Calculated properties

Calculations on an O atom (bonded to 1 In, 2 Ga and 1 Zn; 3.98 Å from the defect) at interstitial H (charge -1; as a hydroxyl; nearest metals Ga at 2.4 Å, In at 2.6 Å, Ga at 2.7 Å, Zn at 2.8 Å and In at 3.3 Å) in amorphous InGaZnO4 with r²SCAN (remark: such values missed their lab check; a learned potential made the glass; it may ionize in a larger cell; metals trap two of the electrons, and in HSE06 such forms are almost never as stable as charge +1) yield a ¹⁷O quadrupole coupling constant (C_Q) of -4.37 MHz and a ηQ of 0.86.